Simulation summary

GePbSeTe in R3m
functional: PBEsol
elastic Debye temperature: 210.3 K

AlCo$_{2}$Ta in P4/mmm
functional: PBEsol
elastic Debye temperature: 437.5 K

Cu$_{4}$InO$_{8}$Y$_{3}$ in R$\bar{3}$m
functional: PET-OMAD-S (machine-learned potential)
elastic Debye temperature: 373.2 K

AgCuFr$_{2}$S$_{4}$ in Amm2
functional: HISS
elastic Debye temperature: 117.7 K